Calculated properties

Compound & System & Method & Remark & Result \\
\hline
amorphous SiO$_2$ with 1.4 × 10¹⁴ free OH groups/cm² & etch step (*O)2SiF2 + HCl(g) → (*O)SiClF2 + *OH (HCl breaking the Si-O back bond; once the site has reacted with 1 HF), site: Si, initial bonds: F 1.58 Å, F 1.58 Å, O 1.59 Å, O 1.60 Å, bond broken: 1.60 Å, cell area: 1.45 nm² & transition-state theory on rev-vdW-DF2//r2SCAN+rVV10 & r2SCAN+rVV10 missed its lab check on barriers; one patch of a glass that a learned potential made; one site of one small amorphous model; the surface is metastable, as it has a lower form & log10 of the elementary-step rate per free surface site in s⁻¹ from the gas at p = 1 Torr and T = 25 °C -11.6; log10 of the elementary-step rate per free surface site in s⁻¹ from the gas at p = 1 Torr and T = 250 °C -5.7; log10 of the elementary-step rate per free surface site in s⁻¹ from the gas at p = 1 Torr and T = 600 °C -2.4; log10 of the forward rate constant (s⁻¹) at 25 °C, starting from the adsorbed reactant -6.8; log10 of the forward rate constant (s⁻¹) at 250 °C, starting from the adsorbed reactant 1.0; log10 of the forward rate constant (s⁻¹) at 600 °C, starting from the adsorbed reactant 5.1 \\
InGaZnO4 (R3m) with Ce on 25% of the Ga sites (3.1×10²¹ cm⁻³) & crystal with Ga and Zn in separate layers, periodic array of neutral dopants, at the undoped r2SCAN lattice, no spin-orbit coupling & LAK on r2SCAN geometries & not checked against measurements; dopant states pin the Fermi level, so the carrier count is an estimate & mean energy of the lowest minority-spin Ce f level in the conduction band (above the valence band edge) 4.29 eV; bottom of the lowest minority-spin Ce f level in the conduction band (above the valence band edge) 4.05 eV; top of the lowest minority-spin Ce f level in the conduction band (above the valence band edge) 4.42 eV; filling of the lowest minority-spin Ce f level in the conduction band 0.0 %; share on Ce of the lowest minority-spin Ce f level in the conduction band 62 % \\